Calculated properties

LuRhSn (No. 157), neutral Lu-on-Rh antisite (next to 6 Lu and 3 Sn), 27-atom supercell, referenced to the pure elements by SevenNet-0 (machine-learned potential) -> defect formation energy 2.4 eV
Ba2Se3 (No. 36), neutral interstitial Se, 30-site supercell, μ_Se at the Se-rich limit by DFT-PBEsol -> defect formation energy -0.1 eV
Ba3SiO (Pnma), neutral Si vacancy, 40-atom cell, from the pure elements by r2SCAN+D3(BJ)-ATM -> defect formation energy 2.6 eV
AgAuCuIn3 (No. 12), neutral Au-on-Ag antisite, 36-atom supercell, referenced to the pure elements by BEEF-vdW (remark: doubtful: it includes the strain energy of another functional's geometry) -> defect formation energy -0.3 eV
Ga2Al4N3P3 (P3m1), neutral Ga vacancy (3-fold site), 48-atom cell, from the pure elements by DFT-PBEsol (remark: doubtful) -> defect formation energy 4.5 eV
CrMoV2 (No. 123), neutral Cr vacancy, 32-atom supercell, referenced to the pure elements by DFT-HSE06 (remark: doubtful: it includes the strain energy of another functional's geometry) -> defect formation energy 2.5 eV
Na2O2Sr (No. 164), neutral Na vacancy, 45-atom supercell, referenced to the pure elements by DFT-PBEsol -> defect formation energy 2.4 eV
NiRh7 (No. 225), neutral Ni vacancy, 32-site supercell, μ_Ni at the Ni-rich limit by DFT (LDA) (remark: doubtful: it includes the strain energy of another functional's geometry) -> defect formation energy 2.1 eV
CrPPt5 (No. 123), neutral Cr-on-Pt antisite (12-fold site), 28-atom supercell, referenced to the pure elements by DFT-PBEsol (remark: doubtful) -> defect formation energy 0.3 eV
As2HfMnO8 (No. 119), neutral O vacancy (2-fold site), 36-atom supercell, referenced to the pure elements by DFT-HSE06 (remark: not the ground state; doubtful: it includes the strain energy of another functional's geometry) -> defect formation energy 2.5 eV
Ir4Ni5 (No. 139), neutral Ni vacancy (next to 8 Ir and 4 Ni), 27-site supercell, μ_Ni at the Ni-rich limit by DFT-r2SCAN -> defect formation energy 1.2 eV
AsSb3Sc6Se2 (No. 12), neutral Sb-on-Se antisite, 36-atom supercell, referenced to the pure elements by r2SCAN+SOC (remark: doubtful: it includes the strain energy of another functional's geometry) -> defect formation energy 1.5 eV
Cl6LiOs (No. 12), neutral H in an interstitial position, 32-atom supercell, referenced to the pure elements by rVV10 -> defect formation energy -0.2 eV
Cd4Hg3S8Zn (No. 6), neutral Hg-on-Cd antisite (site 3 of 4), 32-atom supercell, referenced to the pure elements by DFT-r2SCAN -> defect formation energy 1.2 eV
CrMo6N8Ti (No. 2), neutral C in an interstitial position, 32-atom supercell, referenced to the pure elements by SevenNet-0 (machine-learned potential) -> defect formation energy 3.5 eV
In9SnBi2 (P4/mmm), neutral In vacancy (site 2 of 4), 24-atom cell, from the pure elements by DFT-r2SCAN (remark: doubtful) -> defect formation energy 0.1 eV
Ge5Si (P2/m), neutral Ge vacancy (site 1 of 5), 72-atom cell, Si-rich by DFT-r2SCAN (remark: doubtful) -> defect formation energy 3.0 eV
orthorhombic LaO3Yb (No. 62), neutral O vacancy (4-fold site), 40-atom supercell, referenced to the pure elements by DFT-r2SCAN (remark: doubtful: it includes the strain energy of another functional's geometry) -> defect formation energy 8.8 eV
Ni6AlTe2 (Cm), neutral Al interstitial, 36-atom cell, from the pure elements by DFT-r2SCAN (remark: doubtful: a label or description may not fit the structure that was computed) -> defect formation energy 0.4 eV
TaNb5As3P3 (Imm2), neutral P-on-As antisite (site 3 of 3), 48-atom cell, from the pure elements by DFT-PBEsol -> defect formation energy -0.7 eV
Lu2Te3 (No. 70), neutral Lu vacancy (site 1 of 2), 40-site supercell, μ_Te at the Te-rich limit by PET-OMat-S+D3(BJ) (machine-learned potential) -> defect formation energy 2.1 eV
Cu2Hf3Ru (No. 123), neutral Hf vacancy (next to 8 Cu), 24-atom supercell, referenced to the pure elements by PET-OMAD-S (machine-learned potential) -> defect formation energy 2.2 eV
O4PtRu (No. 109), neutral Pt vacancy, 24-atom supercell, referenced to the pure elements by PET-OMat-S (machine-learned potential) -> defect formation energy 2.0 eV
In6GaPAs6 (R3m), neutral Ga-on-As antisite (site 1 of 6), 42-atom cell, from the pure elements by MACE-MPA-0 (machine-learned potential) -> defect formation energy 1.1 eV